PET-OMat-S (machine-learned potential) predicts that the (11-20) surface of PtNi6 (R-3m) (3.8 Å film) has a surface energy of 2.2 J m-2.

r2SCAN gives tetragonal K2CdGeSe4 (I-4) a volume per atom of 31 Å^3/atom.

r2SCAN predicts that rhombohedral KLi6IrO6 (R-3m) has a density of electronic states g(E) within roughly 0.4 eV on either side of the Fermi level of 0.237 states/eV per atom, a spin polarization near E_F of -96.58 % and a maximum site-projected spin moment of 1.030 Bohr magnetons.

r2SCAN predicts that a neutral Zn-on-Fe antisite in ScFeZn4 (F-43m) (24-atom cell, from the pure elements) (remark: doubtful) has a defect formation energy of 0.1 eV.

PET-MAD-S 1.6 (machine-learned potential) predicts that orthorhombic BaSn2Te3 (Pmc2_1) has a bulk modulus B of 28 GPa.

PET-OMat-S (machine-learned potential) predicts that an antifluorite Rb2O(110) slab (Fm-3m) (4.7 Å slab) has a surface energy of 0.2 J m-2.

r2SCAN gives a (110) film of WCu4Al3 (about 8 Å thick, with Pt for the outermost Al) a work function φ of 4.8 eV.

TASK predicts that a neutral tellurium vacancy defect (VTe) in a sheet of ordered InTe0.5S0.5 (supercell size: 36 atoms) (remark: doubtful) has an electron affinity (EA) of 4.7 eV.

LDA predicts that tetragonal Cr2Ru4BeSn (P4/mmm) (remark: doubtful) has a density of electronic states g(E) within roughly 0.4 eV on either side of the Fermi level of 0.811 states/eV per atom, a spin polarization near E_F of 9.33 %, a maximum site-projected spin moment of 1.755 Bohr magnetons and a mixing enthalpy with respect to Fm-3m CrRu2Sn and Fm-3m CrRu2Be of 59.11 meV atom⁻¹.

HISS predicts that tetragonal B2NP (P-4m2) has a calculated energy band gap of 2.6 eV.

HSE06 gives rhombohedral Li2CaPbCl6 (R3) an a of 6.825 angstrom and a length of lattice vector c of 18.33 angstrom.

r2SCAN gives a substitutional mercury impurity at the aluminum site (HgAl) in hexagonal Al2C (P6_3/mmc) (1 out of 36) an energy of substitution of 2.3 eV.

HSE06 predicts that a double perovskite Ba2HoTaO6(110) slab (5.9 Å slab) has an electron affinity (EA) of 2.5 eV.

WC gives a tetragonal ordered In0.2Al0.8P0.2Sb0.8(100) slab (I-4) (14.4 Å slab) an IP of 4.8 eV.

HSE06 predicts that a monoclinic ordered InAs0.25Sb0.75(010) slab (C2/m) (4.2 Å slab) (remark: doubtful) has a work function φ of 4.6 eV.

RPA@r²SCAN gives Hf7Ta (Im-3m) a ΔH_f of 0.2 eV/atom.